Calculated properties

Task: estimate the r²SCAN result for Zr3NiCu2Al3 [P31m].
Answer: lattice constant a 6.521 Å and lattice constant c 3.973 Å

Q: What does r²SCAN give for TaNb3P4 [P1]?
A: The lattice constant a is 4.716 Å, the lattice constant b is 6.188 Å and the lattice constant c is 9.433 Å.